Formula & System & Theory & Remark & Segregation energy ΔE_seg from a bulk Mo substitutional site (negative if bound) [eV] \\
\hline
tungsten at the Σ13 (510)[001] symmetric tilt boundary of body-centered cubic Mo & substituting on the most compressed Mo site, one solute atom per 0.76 nm² & r2SCAN meta-GGA & this method missed its lab check & 0.05 \\